DFT results

## Cd6SnO8 (space group Fm-3m)
rSCAN results
remark: doubtful: it includes the strain energy of another functional's geometry
formation energy: -1.4 eV per atom

## Mg$_{2}$Sc$_{3}$TiC$_{2}$Sn$_{2}$ (space group Fmmm)
SevenNet-0 (machine-learned potential) results
formation energy: -0.6 eV per atom

## BaCaAg$_{2}$As$_{2}$ (space group P$\bar{3}$m1)
r²SCAN+SOC results
formation energy: -0.9 eV per atom

## Zn$_{4}$S$_{3}$Te (space group R3m)
r²SCAN+SOC results
formation energy: -0.8 eV per atom